Calculated properties

ordered CsI0.8Cl0.2 (Immm); r2SCAN+rVV10; ΔH_f: -1.86 eV per atom
Ge2ILa3S8 (C2/c); r2SCAN+rVV10; abs(C_Q) for I: 305 MHz; highest I NQR frequency: 87.9 MHz
Se6TiZr2 (C2/m); r2SCAN+rVV10 shifted to the HSE06 gap; theoretical blueshift of the absorption onset from the bandgap: 0.41 eV; direct-transition absorption onset at α = 10 × 10⁴ cm⁻¹: 1.49 eV; absorption coefficient at 589 nm from direct transitions: 42 per μm; maximum theoretical PV efficiency for a 0.5-micrometer-thick absorber (direct absorption only): 15.9 %
In3IrZr12 (P4/mmm); r2SCAN; ⟨V_Bader⟩(Zr): 19.3 Å3; ⟨V_Bader⟩(Ir): 28.9 Å3; ⟨V_Bader⟩(In): 29.0 Å3
Mg3Ti2VN6 (P-1); r2SCAN; shear modulus of elasticity: 156 GPa; elastic modulus (E): 367 GPa; Poisson's ratio: 0.17; mass density: 4.35 g/cc; bulk modulus −V(∂P/∂V): 188 GPa; A_U: 0.19
Ga9La10MgO30 (P-1); r2SCAN; 5d-projected electron count per La site in the occupied bands: 1.1; barycentre of the filled part of the La 5d band referenced to the Fermi energy: -2.17 eV; 4f-projected electron count per La site in the occupied bands: 0.2; barycentre of the filled part of the La 4f band referenced to the Fermi energy: -1.41 eV; 4s-projected electron count per Ga site in the occupied bands: 0.5; barycentre of the filled part of the Ga 4s band referenced to the Fermi energy: -5.70 eV
α-samarium metaborate; r2SCAN; B_0: 137 GPa
UTcC2 (Pnma); r2SCAN; shear modulus of elasticity: 135 GPa; elastic modulus (E): 346 GPa; Poisson's ratio: 0.28; mass density: 12.1 g/cc; bulk modulus −V(∂P/∂V): 255 GPa; A_U: 0.08
Cl6CoIrRb (C2); r2SCAN+U+rVV10; electron effective mass for density of states calculations: 23 mₑ; effective DOS N_c (T = 300 K): 2.8e+21 per cm³; separation between the lowest conduction band and the next one of the same spin: 0.28 eV; absolute energy difference between the majority- and minority-spin conduction band edges: 0.30 eV; hole mass: 6.3 mₑ; hole density-of-states effective mass: 5.7 mₑ
Cl9Cs3MgSn2 (P-3m1); r2SCAN+rVV10; volume per atom: 30.8 Å³ per atom
Al3Fe2Ir (P4/mmm); r2SCAN; total DOS at the Fermi energy calculated with SOC: 0.42 per eV per atom; cohesive energy E_c including the spin-orbit interaction: 4.86 eV per atom
SnV7 (I4/mmm); r2SCAN; absorption cross section per particle volume (C_abs/V) for a small sphere immersed in water, 400 to 700 nm: 10 μm²/μm³; absorption cross section per particle volume (C_abs/V) for a small sphere immersed in water, 700 to 1350 nm: 3.9 μm²/μm³
C4H4Li2O6 (C2221); r2SCAN+rVV10; elastic stiffness C44: 8.1 GPa; elastic stiffness C55: 20.5 GPa; elastic stiffness C66: 15.0 GPa
Ni3S2Se2Sn (C2); r2SCAN; logarithmic derivative of the magnetic moment with respect to volume: 2.01; bulk modulus −V(∂P/∂V): 58.2 GPa
BaPtGa2 (Cmcm); r2SCAN; absorptive part of the interband relative permittivity at 3 eV: 8.9; absorptive part of the interband relative permittivity at 5 eV: 5.3
BaGaIr (P4/nmm); r2SCAN+rVV10; dip position in the reflection spectrum: 530 nm; dip reflectivity R_dip: 42 %
CaCu2Sb2Sr (P-3m1); r2SCAN; main component V_zz of the EFG tensor at Sr: -0.94 ×10²¹ V/m²; asymmetry parameter η of the Sr EFG tensor: 0.00; abs(C_Q) for Sr: 6.92 MHz; highest Sr NQR frequency: 1.15 MHz; main component V_zz of the EFG tensor at Ca: -0.17 ×10²¹ V/m²; asymmetry parameter η of the Ca EFG tensor: 0.00
Mo3Te3Tl (P63/m); r2SCAN+rVV10; distance between nearest molybdenum atoms: 2.63 Å; Mo–Te nearest-neighbor distance: 2.82 Å; Tl–Te nearest-neighbor distance: 3.56 Å
C14 Laves phase Tc2Zr; r2SCAN; mean Bader effective charge Q_B of Zr: 1.55 e; mean Bader effective charge Q_B of Tc: -0.77 e
Ni6Sn2Si (P-62m); r2SCAN; main component V_zz of the EFG tensor at Sn: 12.8 ×10²¹ V/m²; asymmetry parameter η of the Sn EFG tensor: 0.00; main component V_zz of the EFG tensor at Si: -0.25 ×10²¹ V/m²; asymmetry parameter η of the Si EFG tensor: 0.00
TeS2 (tellurium disulfide) (Pbcn); r2SCAN+rVV10; m_e*: 0.40 mₑ
AgIrSr5 (C2/c); r2SCAN; Sr–Ir nearest-neighbor distance: 2.89 Å; Sr–Ag nearest-neighbor distance: 3.19 Å
CoCu2O2S2Sr2 (I4/mmm); r2SCAN; in-plane (ab) hole effective mass: 1.8 mₑ; effective mass of holes in the c direction: 2.8 mₑ
PdPtZr6 (I4/mmm); r2SCAN; theoretical electronic band gap: 0.00 eV
Cs2RhF6 (I4/mmm); r2SCAN; m_e*: 13.00 mₑ
Ga2I4InTl (P2/m); r2SCAN+rVV10; E(VB) − E(VB−1): 0.38 eV
D022 tantalum trialuminide; r2SCAN; real part of the dielectric constant at a wavelength of 633 nm: 21; imaginary part of the dielectric function at 633 nm: 32
Ca3Rh2As2 (Pbcm); r2SCAN; ⟨V_Bader⟩(Ca): 14.1 Å3; ⟨V_Bader⟩(Rh): 24.4 Å3; ⟨V_Bader⟩(As): 27.9 Å3
PdPtRh (P3m1); r2SCAN; bare conduction-electron plasma energy E_p: 7.27 eV; smallest principal value of unscreened ħω_p: 6.75 eV; plasmonic quality factor −ε_1/ε_2 at 633 nm: 1.0; solar energy absorption of an opaque layer: 20 %; daylight transmission at 10 nm thickness: 16 %; spectral extent of optical hyperbolicity: 0.00 eV
AlAm2H7 (C2/c); r2SCAN; ΔH_f: -0.43 eV per atom
Cl5Cs2FHf (I4mm); r2SCAN with spin–orbit coupling; energy separation between the VBM and the split-off band: 0.076 eV; valence-band spin splitting Δ_v: 0.00 meV; conduction-band spin splitting Δ_c: 0.00 meV
C11H16ClNO2 (P-1); r2SCAN+rVV10; main component V_zz of the EFG tensor at N: -2.58 ×10²¹ V/m²; asymmetry parameter η of the N EFG tensor: 0.16; abs(C_Q) for N: 1.27 MHz; highest N NQR frequency: 1.01 MHz; main component V_zz of the EFG tensor at Cl: 2.92 ×10²¹ V/m²; asymmetry parameter η of the Cl EFG tensor: 0.28